Calculated properties

compound	space group	case	theory	remark	result
PdO2F2	P-1, no. 2	(100) in-plane biaxial strain of +2.4%, no out-of-plane cell relaxation	r2SCAN+D3(BJ)	doubtful	orientationally averaged effective hole mass (harmonic average) 3.410 m₀
LiPd2Zn	Fm-3m	-	HSE06	-	formation energy per atom -0.71 eV per atom
C22H10Cl4N2	P-1, no. 2	at p = 1.5 GPa	LDA	doubtful	orientationally averaged effective hole mass (harmonic average) 2.224 m₀
Ti6Fe2Co3Ir	I4mm, no. 107	-	PBEsol	-	volume per atom 13.0 Å3/atom